Computed values

Q: What does HSE06 give for Ta4 V3 [P6/mmm] (remark: doubtful: the k-mesh, or the interpolation on it, may be too coarse)?
A: The density of states N(E) averaged over approximately EF ± 0.4 eV is 0.694 states/eV per atom.

Task: estimate the PBEsol+SOC result for Co1 Cr1 Cu1 S4 [P222].
Answer: density of states N(E) averaged over approximately EF ± 0.4 eV 0.516 states/eV per atom, maximum site-projected spin moment 1.433 μB and highest atom-resolved orbital moment mL in absolute value 0.082 μB

Task: estimate the PBEsol result for Cu2 Si2 Zr1 [Fmmm] (remark: doubtful: it relaxed to a cell whose proportions differ from the given one's by over 8%).
Answer: density of states N(E) averaged over approximately EF ± 0.4 eV 0.250 states/eV per atom

Q: What does BLYP+U give for In2 O2 Sn1 Ti5 [I4/mmm]?
A: The density of states N(E) averaged over approximately EF ± 0.4 eV is 0.794 states/eV per atom.

Q: What does r2SCAN+D3(BJ) give for Au6 Hg1 Pt3 Zn2 [Cmm2]?
A: The density of states N(E) averaged over approximately EF ± 0.4 eV is 0.288 states/eV per atom and the alloy formation enthalpy from the P4mm parent compounds PtAu₂Zn and PtAu₂Hg is 21.00 meV/atom.

Q: What does LDA give for ZrVS4 [P2/m]?
A: The density of states N(E) averaged over approximately EF ± 0.4 eV is 0.611 states/eV per atom, the spin polarisation near the Fermi level is 53.80 % and the maximum site-projected spin moment is 0.867 μB.

Q: What does LDA give for In1 Rh1 Sn1 [Ima2]?
A: The density of states N(E) averaged over approximately EF ± 0.4 eV is 0.477 states/eV per atom.

Task: estimate the HSE06 result for Cu5 In1 [P2/m].
Answer: density of states N(E) averaged over approximately EF ± 0.4 eV 0.260 states/eV per atom

Q: What does HSE06 give for In1 Pd1 Rh1 Zn1 [Cmm2]?
A: The density of states N(E) averaged over approximately EF ± 0.4 eV is 0.250 states/eV per atom.

Task: estimate the LDA result for Ga3 Hf2 Nb1 Ni6 [Immm].
Answer: density of states N(E) averaged over approximately EF ± 0.4 eV 0.664 states/eV per atom

Q: What does BEEF-vdW give for Mo1 N6 Ta5 [P-62m]?
A: The density of states N(E) averaged over approximately EF ± 0.4 eV is 0.275 states/eV per atom.

Q: What does PBEsol give for Cd1 Co2 Ge2 [C2/m]?
A: The density of states N(E) averaged over approximately EF ± 0.4 eV is 0.905 states/eV per atom.